Computed values

the reaction CHBrI(g) → CHI(g) + Br(g) was studied in PBE0-D3(BJ)//ωB97X-D3(BJ) (remark: not checked against measurements; a ground state's spin is unsure), where its BDE(0 K) equals 3.33 eV.
Within HSE06, a zinc interstitial defect in Ge-I (most favourable atomic arrangement for each defect charge) is found to have a charge-state transition level (2+/+) referenced to the VBM of 0.05 eV, a shift per unit pressure of the (+2/+1) defect level measured from the valence band edge, ET − EV of 5 meV/GPa and a pressure coefficient of EC − ε(+2/+1) of 46 meV/GPa.
Within scalar-relativistic r2SCAN, a single gas-phase pair of neutral Mg and Tc atoms (pair energy minus the sum of the isolated-atom energies, lowest state found) (remark: not checked against measurements) is found to have an E_int at R = 0.5 Å of 1016.2 eV, an E_int at R = 0.6 Å of 564.8 eV, an E_int at R = 0.7 Å of 340.6 eV and an E_int at R = 0.8 Å of 217.8 eV.
the gas-phase reaction Hf(CH3)2Cp2 + Si(OH)(NH2)3 → Hf(OSi(NH2)3)(CH3)Cp2 + CH4 (second reactant: a molecular model of a silanol on nitride; surface modeled: silicon nitride) was studied in ωB97X-D3(BJ), where its entropy change of the reaction at 298 K and 1 bar equals -54.2 J/(mol K) and its reaction zero-point energy change ΔE_ZPE equals 1.8 kJ/mol.
An S atom (bonded to H and C, and to Al of the surface) of intact adsorbed EtSH on bare α-Al2O3(0001) (coverage 0.73 per nm²) was studied in PBEsol ΔSCF on r2SCAN+rVV10 geometries (remark: not checked against measurements), where its S 2p3/2 XPS chemical shift with respect to gaseous ethanethiol (S bonded to H and C) equals 0.66 eV.
Within RPBE + dilute-defect thermodynamics, a platinum-site vacancy in PtAl2 intermetallic in Fm-3m (remark: the same calculation in r2SCAN missed its lab check on diffusion in compounds) is found to have an apparent activation energy of defect formation at 300 °C in the perfectly stoichiometric compound of 1.61 eV, an E_f^eff (300 °C, 0.2 at.% excess Al) of 0.83 eV and an E_f^eff (300 °C, 0.2 at.% excess Pt) of 2.18 eV.
Within LAK on r2SCAN geometries, an O atom (of a hydroxyl; neighbours In at 2.24 Å (which has 6 O), In at 2.25 Å (6 O), In at 2.25 Å (5 O); H at 0.977 Å; 0.98 Å from the defect) at interstitial H (charge +1; as a hydroxyl; nearest metals In at 2.8 Å, In at 2.8 Å, Ga at 2.8 Å, In at 2.9 Å and Ga at 2.9 Å) in a-InGaZnO4 at a low density of 4.75 g/cm³ (remark: such values missed their lab check; a learned potential made the glass) is found to have an oxygen-17 quadrupolar coupling C_Q of -5.67 MHz and an asymmetry parameter η of the electric field gradient tensor of 0.34.
one Al atom on free-standing nanoporous graphene with a H-terminated one-ring pore (6 C atoms removed, 6 rim atoms each bonded to one H) was studied in HSE06+rVV10 on r2SCAN+rVV10 geometries (remark: the same calculation in r2SCAN+rVV10 missed its lab check), where its adsorption energy at the most stable site, relative to the isolated atom (positive = bound) equals 1.30 eV, its transition-state energy for penetration relative to the free atom equals 0.33 eV, its most favorable site energy, adatom on the perfect sheet as reference equals -0.17 eV and its ETS for penetration vs. adatom on the pristine sheet equals 1.47 eV.
the CO* adlayer on β-Mo2N(001) (Mo/N termination) (A = 1.08 nm²) was studied in r2SCAN+rVV10//rev-vdW-DF2 (remark: not checked against measurements; a forced packing, past saturation), where its ΔE_ads per adsorbate (mean, 15.7 nm^-2, negative = exothermic) equals -1.11 eV.
zinc-blende CdTe in F-43m was studied in PBEsol (partly with r2SCAN force constants) + Boltzmann transport (3- and 4-phonon and isotope scattering) (remark: well above measurements, though those samples conduct poorly), where its κL (300 K, boundary MFP 20 nm) equals 1.37 W m⁻¹ K⁻¹, its κL (300 K, boundary MFP 100 nm) equals 2.60 W m⁻¹ K⁻¹ and its κL (300 K, boundary MFP 1000 nm) equals 4.63 W m⁻¹ K⁻¹.
An In atom (with a share of the trapped electrons; neighbours O at 2.19, 2.20, 2.27, 2.40 and 2.57 Å; nearest metal In at 2.99 Å; 1.76 Å from the defect) at an O vacancy (charge 0; the missing O was bonded to 4 In; nearest metals In at 1.8 Å, In at 2.0 Å, In at 2.8 Å, In at 2.8 Å and In at 3.7 Å) in amorphous oxide of In and Zn in the atomic ratio 5:1 was studied in HSE06 on r2SCAN geometries (remark: such values missed their lab check, which had only other elements; a learned potential made the glass; the structure isn't a minimum in HSE06; it may ionize in a larger cell; includes a lasting rearrangement of the glass), where its indium-115 quadrupolar coupling C_Q equals 211 MHz and its asymmetry parameter η of the electric field gradient tensor equals 0.57.
Within HSE06 on r2SCAN geometries, the 3C polytype of SiC (F-43m) with tin substituting for 6.25% of the carbon at a dopant density of 3.0×10²¹ cm⁻³ (periodically doped with neutral impurities, r2SCAN cell parameters from before doping, excluding SOC) (remark: not checked against measurements; the valence band edge is ill-defined) is found to have a theoretical mean energy of the Sn p level in the gap (above the valence band edge) of 0.71 eV, a theoretical bottom of the Sn p level in the gap (above the valence band edge) of 0.66 eV, a theoretical top of the Sn p level in the gap (above the valence band edge) of 0.76 eV, an electron occupancy of the Sn p-derived defect level in the gap of 100 % and a share on Sn of the Sn p level in the gap of 35 %.